Simulation summary

La$_{3}$PTe$_{2}$ (C2/m) by r2SCAN+rVV10 -> number of 5d electrons per lanthanum atom in filled states 2.1, number of 4f electrons per lanthanum atom in filled states 0.2, centroid of the occupied La 4f PDOS (E$_{F}$ = 0) -2.28 eV, number of 3p electrons per phosphorus atom in filled states 3.8, centroid of the occupied P 3p PDOS (E$_{F}$ = 0) -2.75 eV, number of 5s electrons per tellurium atom in filled states 1.6
FeIBr (P$\bar{1}$) by r2SCAN+U+rVV10 -> magnetization M 0.00 μB per atom
EuScIn6 (P4/mmm) by r²SCAN -> theoretical band gap 0.00 eV
Co$_{2}$TiHf$_{2}$Si$_{3}$ (Cmcm) by r²SCAN -> largest spin magnetic moment in an atom-centered sphere 0.71 μB, E(best non-AM order) − E(best AM order) -26 meV per magnetic atom